crystal; space group; case; functional; remark; ²⁵Mg isotropic hyperfine coupling constant [MHz]; axial component b of the ²⁵Mg hyperfine tensor (A∥ = A_iso + 2b) [MHz]
MgO; -; N–vacancy defect pair (NO–VMg), charge 0, spin 1/2, about Cs symmetry, nucleus: Mg with 5 O at 2.01 to 2.09 Å, 2.82 Å from the atom with the most spin; r2SCAN on HSE06 geometries; "this charge is never the stable one; the isotropic part lacks core polarization"; -0.11; -0.27
monoclinic HfO2; P21/c; C on O's site next to Mg on Hf's site, charge 0, spin 1, on the O site with 3 Hf at a mean 2.08 Å, about C1 symmetry, nucleus: Mg with 6 O at 1.99 to 2.31 Å and 1 C at 2.36 Å, part of the defect, 2.36 Å from the atom with the most spin; hybrid DFT (HSE06); "the ground state is unsure; the isotropic part lacks core polarization"; 0.86; -0.36